{"compound": "monoclinic Cs5V2Se6", "space_group": "C2/m", "method": "GGA-PBEsol", "density [g/cm³]": 3.87, "energy above competing phases [meV/atom]": 25}